Calculated properties

HSE06-D3(BJ) on r²SCAN+rVV10 geometries predicts that a HfSSe (Se-Hf-S from the bottom) on HfS2 bilayer with the HfS2 layer on AbC and the HfSSe layer on CbA sites (sites lettered from the bottom, anions in capitals, strained to a common lattice) (remark: not checked against measurements) has a potential step (top vacuum minus bottom vacuum) of 34.2 mV.
HSE06-D3(BJ) on r²SCAN+rVV10 geometries gives an antiparallel bilayer of H-WTe2 on SnS2 midway between AbC AcA and AbC BaB stacking (sites lettered from the bottom, anions in capitals, strained to a common lattice) (remark: not checked against measurements; rough, as the gap is nearly or fully closed) a potential step (top vacuum minus bottom vacuum) of 39.9 mV.
HSE06-D3(BJ) on r²SCAN+rVV10 geometries gives a heterobilayer of HfSSe over ZrS2, stacked AbC AcB, with atomic planes Se, Hf, S from the bottom up in the upper layer (sites lettered from the bottom, anions in capitals, strained to a common lattice) (remark: not checked against measurements) a potential step (top vacuum minus bottom vacuum) of 88.8 mV.
HSE06-D3(BJ) on r²SCAN+rVV10 geometries predicts that a stack of two identically oriented WSi2N4 monolayers in the AbBcBbA BcCaCcB arrangement (at -2% biaxial strain, sites lettered from the bottom, anions in capitals) (remark: not checked against measurements) has a potential step (top vacuum minus bottom vacuum) of 102.4 mV.
HSE06-D3(BJ) on r²SCAN+rVV10 geometries gives a SnSSe (S-Sn-Se from the bottom) on ZrSe2 bilayer midway between AbC AcB and AbC BaC stacking (sites lettered from the bottom, anions in capitals, strained to a common lattice) (remark: not checked against measurements) a potential step (top vacuum minus bottom vacuum) of 304.1 mV.
optB86b-vdW predicts that an antiparallel GaSe-type InS/SnSe2 heterobilayer (InS on top) in AbC/BaaB stacking (sites lettered from the bottom, anions in capitals, strained to a common lattice) (remark: not checked against measurements) has a potential step (top vacuum minus bottom vacuum) of -36.9 mV, an interlayer shear phonon frequency with the layers treated as rigid of 14.7 1/cm and a layer-breathing mode (LBM) frequency for rigid layers of 25.5 1/cm.
optB86b-vdW gives a SnSSe (Se-Sn-S from the bottom) on HfSe2 bilayer midway between AbC AcB and AbC BaC stacking (sites lettered from the bottom, anions in capitals, strained to a common lattice) (remark: not checked against measurements) a potential step (top vacuum minus bottom vacuum) of -331.1 mV.
HSE06-D3(BJ) on r²SCAN+rVV10 geometries predicts that a heterobilayer of HfSSe over SnS2, stacked AbC AcB, with atomic planes Se, Hf, S from the bottom up in the upper layer (sites lettered from the bottom, anions in capitals, strained to a common lattice) (remark: not checked against measurements) has a potential step (top vacuum minus bottom vacuum) of 96.0 mV.
HSE06-D3(BJ) on r²SCAN+rVV10 geometries predicts that a heterobilayer of SnSSe over PtSe2, stacked AbC AcB, with atomic planes S, Sn, Se from the bottom up in the upper layer (sites lettered from the bottom, anions in capitals, strained to a common lattice) (remark: not checked against measurements) has a potential step (top vacuum minus bottom vacuum) of 430.1 mV.
r²SCAN+rVV10 predicts that an antiparallel bilayer of MgI2 in AbC AcB stacking (sites lettered from the bottom, anions in capitals) (remark: not checked against measurements) has a potential step (top vacuum minus bottom vacuum) of 4.0 mV, an average electrostatic potential at the top-layer atoms relative to the bottom-layer atoms of 3.6 mV and an interlayer charge transfer (electrons moved from the lower to the upper layer) of -0.09 ×10¹² cm⁻².
rev-vdW-DF2 gives a bilayer of BiTeI (Te-Bi-I from the bottom) in AbC BaC stacking (sites lettered from the bottom, anions in capitals) (remark: not checked against measurements) a potential step (top vacuum minus bottom vacuum) of -811.7 mV, an interlayer shear phonon frequency with the layers treated as rigid of 12.1 1/cm and a layer-breathing mode (LBM) frequency for rigid layers of 21.1 1/cm.
rev-vdW-DF2 gives a bilayer of GaSe-type GaInS2 (S-In-Ga-S from the bottom) on SnSe2 in AbC BaaB stacking (sites lettered from the bottom, anions in capitals, strained to a common lattice) (remark: not checked against measurements) a potential step (top vacuum minus bottom vacuum) of 229.2 mV, an interlayer shear phonon frequency with the layers treated as rigid of 14.1 1/cm and a layer-breathing mode (LBM) frequency for rigid layers of 26.2 1/cm.